Simulation summary

compound  system  theory  remark  specific resistance added to the clean boundary's [fΩ m²]  specific resistance [fΩ m²]  mean electron reflection probability [%]  Landauer conductance per area [×10¹⁵ S/m²]
N at the Σ19 (331)[1-10] symmetric tilt grain boundary in fcc Cu  interstitial, 3.59 solute atoms per nm²  PBEsol + Landauer transport  the same calculation in r2SCAN missed its lab check on pure metals' clean boundaries; may not be converged  0.265  0.517  37.5  0.7243
substitutional Co on Ni sites at the Σ3 (111)[1-10] STGB in CsCl-structured NiAl  solute coverage 1.76 atoms/nm²  r2SCAN + Landauer transport  this method missed its lab check on pure metals' clean boundaries; what a magnetic solute adds depends strongly on the functional; the functionals differ on the solute's moment; may not be converged  0.070  0.769  45.4  0.5900
boron at a Σ3 (110) twist grain boundary in body-centered cubic tungsten  at interstitial sites, 2.35 atoms nm⁻² of solute  r2SCAN + Landauer transport  this method missed its lab check on pure metals' clean boundaries; the functionals differ widely on the added resistance; may not be converged  -0.13  1.38  52.6  0.3810
Sc at the Σ = 9 (114)[1-10] symmetric tilt grain boundary in bcc Mo  Mo-site substitution, solute areal density 1.19 nm⁻²  PBEsol + Landauer transport  the same calculation in r2SCAN missed its lab check on pure metals' clean boundaries; may not be converged  0.005  0.844  51.7  0.6128
Mo at the Σ7 (321) symmetric tilt boundary with a [-111] tilt axis in fcc iridium  Ir-site substitution, solute areal density 1.21 nm⁻²  PBEsol+SOC + Landauer transport  the same calculation in r2SCAN missed its lab check on pure metals' clean boundaries; the solute hardly binds there; the solute's site lies off the boundary plane; may not be converged  0.064  0.807  60.7  0.7517
Co at the Σ9 (114)[1-10] symmetric tilt grain boundary in fcc Rh  substituting for Rh, 3.26 solute atoms per nm²  r2SCAN + Landauer transport  this method missed its lab check on pure metals' clean boundaries; the functionals differ widely on the added resistance; what a magnetic solute adds depends strongly on the functional; may not be converged  0.064  0.473  52.8  1.116
Co occupying Al sites at a symmetric tilt boundary in CsCl-type RuAl (Σ = 5, boundary plane (210), tilt axis [001])  solute coverage 2.51 atoms/nm²  PBEsol + Landauer transport  the same calculation in r2SCAN missed its lab check on pure metals' clean boundaries; the functionals differ widely on the added resistance; what a magnetic solute adds depends strongly on the functional; the functionals differ on the solute's moment; may not be converged  0.070  1.77  70.3  0.3982